{"formula": "TiHfNiAu", "sg": "P4mm", "case": "on the lattice of TiTaNiAu", "xc": "DFT-HSE06", "density of states within about 0.2 eV of the Fermi level [states/eV per atom]": 0.454, "mean Fermi velocity [10⁵ m/s]": 4.476}
{"formula": "HfNbSn", "sg": "I4mm, #107", "xc": "PET-OMat-S (machine-learned potential)", "volume [Å³ per atom]": 20.6}
{"formula": "ScHf2N2", "sg": "Immm", "xc": "DFT-PBEsol", "remark": "doubtful: two programs disagree under PBEsol", "formation energy [eV per atom]": -1.58}
{"formula": "BeZn3S4", "sg": "I-42m, #121", "xc": "BLYP", "electron effective mass [electron masses]": 0.23}